When SrMgZn₂HF₇ (Amm2) is calculated with DFT-r2SCAN, the formation energy is -2.84 eV/atom.
We ran optB86b-vdW on ScCo₂In (Fm-3m) and found that its formation energy is -0.29 eV/atom.
We ran SevenNet-l3i5 (machine-learned potential) on ZnGaAsO (Pca21) and found that its formation energy is -0.70 eV/atom.
We ran MS2 on Li2PbGeTe3Se (Cm) (remark: doubtful: it includes the strain energy of another functional's geometry) and found that its formation energy is -0.55 eV/atom.
When Mg₃TaNb₂N₆ (C2/m) is calculated with rev-vdW-DF2 (remark: doubtful: it includes the strain energy of another functional's geometry), the formation energy is -1.21 eV/atom.
When Mg₂PbSnS₄ (Pmm2) is calculated with MACE-MPA-0 (machine-learned potential), the formation energy is -0.88 eV/atom.
We ran N12 on BaCuAs₂ (R-3m) and found that its formation energy is -0.35 eV/atom.
We ran r2SCAN+SOC on Pd7Pb (I4/mmm) and found that its formation energy is -0.14 eV/atom.
When Ag3PO4 (I-42m) is calculated with DFT-r2SCAN, the formation energy is -1.20 eV/atom. As measured, Ag3PO4 (cubic, P-43n) has a formation enthalpy of -990 kJ/mol (298 K).
When Cu₅Ge (C2/m) is calculated with WC (remark: doubtful: it includes the strain energy of another functional's geometry), the formation energy is -0.01 eV/atom.
We ran r2SCAN+SOC on Ti₂TaSn (Ama2) and found that its formation energy is -0.23 eV/atom.
When CaBeSi2N4 (I-4) is calculated with DFT-PBEsol, the formation energy is -1.10 eV/atom.
We ran r2SCAN+SOC on Cu₂ZnIn₂Se₅ (Cm) (remark: doubtful: it includes the strain energy of another functional's geometry) and found that its formation energy is -0.60 eV/atom.
We ran DFT-r2SCAN on Mg₂Ni₃Si (R-3m) and found that its formation energy is -0.44 eV/atom.
When SrZnO2 (Pnma) is calculated with SevenNet-0 (machine-learned potential), the formation energy is -2.12 eV/atom.
When Cu2InBS4 (I-4) is calculated with PET-OMAD-S (machine-learned potential), the formation energy is -0.44 eV/atom.